Simulation summary

HSE06 predicts that Na₃CrH₆ (space group No. 12) has a calculated bandgap of 4.50 eV.

MGGAC predicts that AuScSe2 (space group P3m1) has a calculated bandgap of 1.40 eV.

vdW-DF-cx gives Nb₂ZrSeTe₅ (space group No. 156) (biaxial ε_∥ = +1.2%, (0001) plane) a N(E) within ~0.2 eV of E_F of 0.680 states/eV per atom.

r2SCAN predicts that Cu2NiSn (space group P4/mmm) has a volumetric mass density of 9.403 g/cm³, a ⟨d_NN⟩ of 2.618 angstrom, an a-axis lattice constant of 3.702 angstrom, a c lattice constant of 3.924 angstrom and an average nearest-neighbor distance at the 12-coordinate Cu site of 2.671 angstrom.

PBEsol predicts that Ni₄Ag₅ (space group No. 139) has a lowest zone-center optical phonon frequency (negative if imaginary) of 68.35 cm-1.

PET-OMat-S (machine-learned potential) predicts that Sr₃Mg₂Ag₂Bi₄ (space group No. 164) (biaxial ε_∥ = -1.2%, (0001) plane) has an atomic volume of 31.6 A^3/atom.

r2SCAN gives α-Al₄SiC₄ a Voigt–Reuss–Hill shear modulus of 136.7 GPa, a Hill Young's modulus E_H of 327.6 GPa, an elastic constant C11 of 384.7 GPa, an elastic constant C12 of 120.7 GPa and an elastic constant C13 of 52.78 GPa.

PET-OMat-S (machine-learned potential) gives Lu₂SbBi (space group No. 166) an atomic volume of 29.4 A^3/atom.

r²SCAN+rVV10 predicts that TaSn₃S₂Se₆ (space group No. 10) has an atomic volume of 25.1 A^3/atom.

HSE06 predicts that Pt₂FeNi₂Si₂ (space group No. 12) (spin-parallel state) (remark: doubtful: the cells may be in different spin or electronic states, so their differences needn't come from the stated change) has a maximum spin magnetic moment on a single atom of 3.015 μ_B.

r2SCAN gives Cd₃Mg₃S₂Te₄ (space group No. 6) an average nearest-neighbor distance at the 4-coordinate Mg site of 2.686 angstrom.

Measurements on Ar (solid, Fm-3m) find a band gap of 14.3 eV (solid, not at room temperature). RS-DDH gives hcp Ar (space group No. 194) a calculated bandgap of 14.07 eV.

MS0 predicts that Cr2Pt3 (space group I4/mmm) (remark: doubtful) has a ΔH_f of -0.26 eV per atom.

r²SCAN+SOC gives Sc₂Cu₂Al₂InSn (space group No. 65) (+2.25% (100) biaxial strain, out-of-plane dimension fixed) a N(E) within ~0.2 eV of E_F of 0.431 states/eV per atom.

vdW-DF-cx gives ScHf3C2S2 (space group P3m1) an atomic volume of 14.8 A^3/atom.

PBEsol predicts that USb₂ (space group No. 129) has an optical reflectance for 589 nm light of 54.08 %, a refractive index at 589 nm of 3.557, an imaginary part of the refractive index at 589 nm of 3.196, a refractive index at 193 nm of 1.290 and an imaginary part of the refractive index at 193 nm of 2.759.

PBEsol+DMFT predicts that Y₂MnNi₄P₃ (space group No. 115) has a calculated bandgap of 0.00 eV.

PBEsol+SOC gives Sc2CrNi9 (space group P4/mmm) a net magnetization of 0.07 μ_B/atom.

PET-OMat-S (machine-learned potential) predicts that CoNi₅ (space group No. 12) (biaxial ε_∥ = +2%, (001) plane) has an atomic volume of 11.1 A^3/atom.

PBEsol gives TaMoCo₅Pt (space group No. 1) an atomic volume of 12.0 A^3/atom.

PET-MAD-S 1.6+D3(BJ) (machine-learned potential) gives KTaN2 (space group Fd-3m) a compression modulus of 104 GPa.

revTPSS predicts that Pd₃Ag₂Pb (space group No. 65) has a N(E) within ~0.2 eV of E_F of 0.280 states/eV per atom.

PET-OMAD-S (machine-learned potential) gives Sc₃BiTe₂ (space group No. 71) a ΔH_f of -1.06 eV per atom.

PET-OMat-S (machine-learned potential) gives Sn₂Pb₂HgTe₅ (space group No. 8) an atomic volume of 33.2 A^3/atom.

MACE-MPA-0 (machine-learned potential) gives Sc₃ZrRu₄ (space group No. 12) a lowest zone-center optical phonon frequency (negative if imaginary) of 87.26 cm-1.

OFR2 predicts that InGeP (space group No. 186) has a ΔH_f of 0.05 eV per atom.

HSE06+D3 gives C18H16N2O4 (space group P-1) (-3% biaxial strain in the (100) plane) a calculated bandgap of 3.54 eV.

LDA predicts that LiO₂ (space group No. 136) has a ΔH_f of -1.01 eV per atom.

HSE06+D3 predicts that HfSe₂I₂ (space group No. 2) has an atomic volume of 32.7 A^3/atom.

HSE06 gives CdGeTeO6 (space group P-31c) a calculated bandgap of 3.81 eV.

r2SCAN predicts that Ca₃YPt₄ (space group No. 139) (uniaxial strain ε = +1.5% along [001]) has an atomic volume of 21.0 A^3/atom.

SCAN gives MnPt₆In (space group No. 123) an optical reflectance for 589 nm light of 59.87 %, a refractive index at 589 nm of 3.637, an imaginary part of the refractive index at 589 nm of 3.841, a refractive index at 193 nm of 1.669 and an imaginary part of the refractive index at 193 nm of 1.626.